Computed values

* amorphous mixed oxide of indium, gallium and zinc in the atomic proportions 4:2:3, O atom (bonded to 2 In, 1 Ga and 1 Zn at 1.90 to 2.30 Å), defect-free, quenched sample 5: HSE06 on r²SCAN geometries (remark: such values missed their lab check; a learned potential made the glass) ¹⁷O quadrupolar coupling constant C_Q -2.50 MHz
* amorphous mixed oxide of indium, gallium and zinc in the atomic proportions 2:1:1, Zn atom (bonded to 4 O at 1.95 to 2.03 Å), defect-free, quenched sample 1: HSE06 on r²SCAN geometries (remark: such values missed their lab check; a learned potential made the glass) ⁶⁷Zn quadrupole coupling constant (C_Q) -20.9 MHz
* bare amorphous HfO2, reaction MoO2Cl2 → MoO2Cl* + Cl* at a full inhibitor layer of butanethiol (bound by BuSH → C4H9S* + H*; 0.8 per nm²), 1.19 nm² cell, gas at 10 Pa: transition-state theory on rev-vdW-DF2//r²SCAN+rVV10 (remark: not checked against measurements; an unconfirmed saddle; one patch of a glass that a learned potential made; the product can fall back, so it assumes a further step that takes 1 s; with estimated vibrations) log10 of the net turnover frequency in s⁻¹ at 250 °C, neglecting competing reactions 0.7, log10 of the net turnover frequency in s⁻¹ at 400 °C, neglecting competing reactions 0.8, log10 of the net turnover frequency in s⁻¹ at 550 °C, neglecting competing reactions -1.2
* zinc-blende GaP [F-43m], In on Ga's site: HSE06 nearest-neighbour In–P distance, charge state 0 2.47 Å, In dopant offset from the lattice site at q = 0 0.02 Å
* anion dissociation (SnFBr$_2$⁻ → SnBr$_2$⁻ + F, gas phase): ωB97M-V//ωB97X-D3(BJ) (remark: not checked against measurements) E$_{diss}$ at 0 K 5.31 eV
* aqueous oxidation of the Si-C bond of SiF3-CH3 (a cluster model of a low-k organosilicate) by peracetic acid, 3 further explicit waters, etchant at 1 mol/L, multistep oxidation: ωB97M-V/C-PCM//B3LYP-D4 (remark: this method missed its lab check; probably too high, as this functional overestimates saddles with a long O-O bond) Gibbs energy of the second transition state relative to the separated reactants (C-O forms, Si-C breaks and O-O breaks, 25 °C) 158.1 kJ/mol
* Cl on O's site in amorphous InGaZnO4 (cooled at 270 K/ps), Fermi level at the conduction band minimum, against ½Cl2 and ½O2: r2SCAN (remark: a learned potential made the glass; not checked against measurements) formation energy standard deviation among defect sites, charge +1 0.70 eV
* hydrogenated amorphous silicon, with 10% H (modelled as H12Si108), reaction Si-Si + H2O → Si-OH + H-Si of one molecule with one Si-Si bond, at one 2.37 Å bond picked as typical, with the attacked Si bonded to 4 Si, and the leaving Si to 4 Si at angles of 90°, 96° and 116° to the bond: r²SCAN+rVV10 (remark: a learned potential made the glass; some cells of the glass have a lower form) zero-point energy correction to the pre-reaction complex energy (relative to the free gas and the empty glass) 0.06 eV, ZPVE contribution to the reaction energy ΔE$_r$ (w.r.t. the gas-phase reactant and guest-free glass) 0.00 eV